Simulation summary

Compound, Symmetry, Theory, Remark, Result
CaMg2VO4, "Cmmm, No. 65", hybrid DFT (HSE06), not the ground state, mean bond length at the Ca site for 6-fold coordination 2.260 angstrom
CaLaMg4As4, "C2/m, No. 12", DFT (r2SCAN), -, mean bond length at the Ca site for 6-fold coordination 3.111 angstrom; mean bond length at the La site for 6-fold coordination 3.128 angstrom